1. Ba2BiSbO6 in C2/m, Sb on Bi's site: r²SCAN with HSE06 band edges (remark: further charges may be stable) charge-state transition level (+2/0) referenced to the VBM 1.56 eV, charge-state transition level (+2/0) under the CBM 1.25 eV
2. In3AlAs4 in P-43m, (210) surface, ending in As over 2 In, from the bulk band edges: HSE06 ionization potential 4.88 eV
3. monoclinic BaVO2(AsO4) in P21/c, monoclinic, (011) surface plane, terminated by O over O and BaAs, from the bulk band edges: HSE06 ionization potential 8.28 eV
4. orthorhombic ZrMnP (001) in Pnma, orthorhombic, terminated by Mn over P: r2SCAN work function Φ 3.85 eV